Crystal, Symmetry, Case, Theory, Remark, κL ∥ a (within one 100 nm grain) [W/m-K], Lattice contribution to the thermal conductivity along b within one grain of size 100 nm [W/m-K], Grain-interior phonon thermal conductivity parallel to c at 100 nm grain size [W/m-K]
SrPtSbO6, P312, at 300 K, r2SCAN meta-GGA, "metallic, and in good metals electrons carry most of the heat; the lattice part leaves out scattering by electrons, so may be too high", 4.7, 4.7, 2.1